| Crystal | Case | Functional | Remark | Initial-state In 1s binding-energy shift (relative to its element's mean in the defect-free film) [eV] | Initial-state In 1s binding-energy shift (relative to the same atom without the defect) [eV] |
|---|---|---|---|---|---|
| amorphous phase of InGaZnO4 (270 K/ps quench) | In atom (bonded to 5 O; 3.21 Å from the defect) at interstitial H (charge +1; as a hydroxyl; nearest metals Zn at 2.3 Å, Zn at 2.4 Å, Ga at 2.5 Å, Ga at 2.8 Å and In at 3.2 Å) | r²SCAN | not checked against measurements; a learned potential made the glass; without the cell's charged background, about 0.2 eV higher per unit of positive charge; with the core hole its sign may differ | 0.83 | 0.28 |